Simulation summary

CoAl/ZnS(110) stack by DFT (r2SCAN) => areal energy density of the interface 1.09 J m⁻²
ZrSi₂(001) on top of rhombohedral LaAlO₃(101̄4) by r2SCAN+rVV10 => d_min (film–substrate) 1.73 Å, interface dipole 1.14 eV
Ti₂AlN(0001) on top of Ag₂SiO₃(010) by r2SCAN+rVV10 (remark: this method failed a lab check: work of separation) => ideal work of separation 3.90 J m⁻²
HfGe₂(010) on top of AlGaN₂(100) [wurtzite (11-20)] by r2SCAN+rVV10 => d_min (film–substrate) 2.13 Å, interface dipole 0.719 eV